DFT results

- Sr2MnFeO6 [P4/mmm], [110], [001] shear strain component = +2.25%: LDA+U net magnetic moment 0.72 μB/atom